When a (101)-oriented surface of CaBiZnO2(AsO4) (Pnma) is calculated with r²SCAN, the surface energy γ is 0.78 J m⁻².
When LaY2N3 (P4/nmm) is calculated with r²SCAN, the modulus of elasticity in shear is 83 GPa and the elastic modulus (E) is 204 GPa.
We ran r²SCAN on the promethium zirconium oxide Pm2Zr2O7 (Ama2) and found that its V/N is 13.6 Å^3/atom.
We ran r2SCAN+rVV10 on Ag16In7Ga8MoTe16Se16 (P2) and found that its E_f is -0.36 eV/atom.
We ran a learned potential, on a structure that the potential relaxed and DFT didn't on Mn8Pd15Ge8O (F-43m) and found that its MLIP-relaxed volume (no DFT relaxation) is 14.55 Å^3/atom, its MLFF formation energy E_form of the MLFF-optimised structure without DFT re-optimisation is -0.511 eV/atom and its ΔE_MLIP vs. competing phases (MLIP-relaxed, not DFT-relaxed) is 94 meV per atom.
We ran r²SCAN on CaIr2Si2 (Pnma) and found that its modulus of elasticity in shear is 35 GPa and its elastic modulus (E) is 97 GPa.
When the Pa-Pt-Sn compound PaPtSn (F-43m) is calculated with r²SCAN (remark: the magnetic order is undecided), the highest magnetic moment on any atom is 0.78 Bohr magnetons, the magnetization is 0.16 T, the unsigned degree of spin polarisation at EF is 94 % and the energy change from FM to the most stable non-FM ordering is 0.0 meV per magnetic atom.
We ran r2SCAN+rVV10 on the potassium calcium tin selenide K2CaSnSe4 (I-42m) and found that its average surface energy γ_avg of the Wulff particle is 0.42 J m⁻², its dominant facet family's share of the equilibrium crystal shape (ECS) area is 34 %, its flatness of the equilibrium crystal shape is 1, its elongation of the equilibrium crystal habit is 1.64, its sphericity (Wulff construction) is 0.91 and its formation energy of a 5 nm nanoparticle is -1.242 eV/atom.
We ran r2SCAN, against HSE06's band edges on a N dopant on an O site in hexagonal La2O3 (P-3m1) and found that its position of the defect's donor level below E_CBM is 3.54 eV, its N defect level depth (deepest level) is 2.30 eV and its acceptor ionization energy ΔEA from the valence band edge is 2.30 eV.
We ran r²SCAN on Ba5Nb2O9(O2) (C2/c) and found that its net spin moment is 0.00 μB/atom.
We ran r2SCAN+rVV10 on a (0001)-oriented surface of cesium neodymium sulfide CsNdS2 (R-3m) and found that its surface energy γ is 0.53 J m⁻².
When a (21-31)-oriented surface of Y-Os-Ir compound Y2OsIr3 (R-3m) is calculated with r²SCAN, the work function is 3.56 eV.